DFT results

| compound | symmetry | system | method | remark | formation enthalpy [eV] |
|---|---|---|---|---|---|
| Ga₄Fe₃ | C2/m | V_Ga⁰, 4i site at (0.27, 0, 0.08), Ga-rich conditions | DFT (r2SCAN) | ends as Fe on Ga's site beside a vacancy of Fe | 1.28 |
| SnAl₅Ba₅ | P6̄m2 | V_Al⁰, 2g site at (0, 0, 0.33), under Al-rich conditions | DFT (r2SCAN) | - | 1.09 |
| Cd8Te7Se | F-43m | neutral Se vacancy, Se-rich | r2SCAN+rVV10 | - | 3.24 |
| Fe₂Se₃O₉ | P6₃/m | V_Se⁰, at the Se-rich extreme | r2SCAN+U | - | 5.13 |
| Mo3RhB3 | Cmcm | neutral Rh vacancy, Rh-rich | DFT (r2SCAN) | - | 1.84 |
| Zn₂CdS₃ | Cc | V_S⁰, under S-rich growth conditions, 4a site at x = 0.14, y = 0.09, z = 0.39 | DFT (r2SCAN) | - | 3.07 |
| SnZnNi | F4̄3m | V_Ni⁰, at the Ni-rich extreme | DFT (r2SCAN) | - | 0.72 |
| VO₂ | P4/ncc | v_O⁰, 16g site at (0.09, 0.09, 0.38), under O-rich conditions | r2SCAN+U | - | 3.97 |
| Al₂NiSc | Cmcm | V_Ni⁰, at the Ni-rich extreme | DFT (r2SCAN) | - | 2.30 |
| Pb₃Li₈ | R3̄m | V_Li⁰, 6c position, (x, y, z) = (0, 0, 0.27), lithium-rich environment | DFT (r2SCAN) | - | 0.84 |
| 10H-ZnS | P63mc | neutral S vacancy, site 2b at 1/3 2/3 0.18, S-rich | DFT (r2SCAN) | - | 4.01 |
| In₂SeS₂ | I4₁md | V_S⁰, at the S-rich extreme | r2SCAN+rVV10 | - | 1.96 |
| brownmillerite-type GaMnCa₂O₅ | Ima2 | V_Mn⁰, at the Mn-rich extreme | r2SCAN+U | - | 4.29 |
| Mo₂Y₅O₁₂ | C2 | V_O⁰, 4c position, (x, y, z) = (0.16, 0.25, 0.08), oxygen-rich environment | r2SCAN+U | - | 4.58 |
| IrBaO₅ | P1̄ | V_O⁰, 2i site at (0.18, 0.71, 0.15), O-rich conditions | DFT (r2SCAN) | - | -0.42 |
| NbAs | P6̄m2 | V_As⁰, at the As-rich extreme | DFT (r2SCAN) | - | 4.14 |
| Al₁₀V | Fd3̄m | v_Al⁰, Wyckoff position 16d at (0.5, 0.5, 0.5), in the Al-rich limit | DFT (r2SCAN) | - | 0.84 |
| In₃TlF₁₀ | Pmma | V_Tl⁰, at the Tl-rich extreme | DFT (r2SCAN) | - | 4.22 |
| ScY₃Sb₂ | Ibam | V_Sb⁰, at the Sb-rich extreme | r2SCAN+rVV10 | - | 4.68 |
| CoLaC₂ | Cc | V_La⁰, at the La-rich extreme | DFT (r2SCAN) | - | 4.80 |
| ordered ZnTe₀.₅Se₀.₅ | Cm | V_Se⁰, under Se-rich growth conditions, 2a site at x = 0.18, y = 0, z = 0.05 | r2SCAN+rVV10 | - | 3.83 |
| HfVGe | P4/nmm | neutral V vacancy, V-rich | DFT (r2SCAN) | - | 2.34 |
| ordered Ga₁.₅Al₀.₅O₃ | R3̄ | V_O⁰, 18f site at (0.0, 0.3, 0.38), O-rich conditions | DFT (r2SCAN) | - | 5.36 |
| NiSc₂ | Fd3̄m | V_Ni⁰, at the Ni-rich extreme | DFT (r2SCAN) | - | 1.07 |